First-principles data

According to r2SCAN, a pair made of a missing O atom and substitutional Sn on the Si site (VO–SnSi) in α-quartz silica (#154) (charge +2, atom: O with 3 Si at 1.77 to 1.84 Å, 1.8 Å from the defect) has a Bader charge of O (ground state) of -1.65 e and a change in the Bader charge of O (from the perfect crystal) of -0.03 e.